DFT results

tetragonal Cr₂N (space group P4₂/mnm)
functional: PET-OMat-S (machine-learned potential)
energy relative to the P3̄1m phase: 92.18 meV per atom

AgCu8 (space group R-3)
functional: r2SCAN
energy relative to the P3̄1m phase: 0.62 meV per atom